DFT results

Formula  Space group  System  Method  Remark  net spin within the atom's Voronoi cell [electrons]
polar orthorhombic hafnia  Pca2_1  H–Al complex (H_i–Al_Hf), charge -1, spin 1/2, about C1 symmetry, nucleus: Hf with 7 O at 2.03 to 2.27 Å, 5.91 Å from the atom with the most spin  r²SCAN on HSE06 geometries  this charge is never the stable one; the electron may be partly the host's own  0.004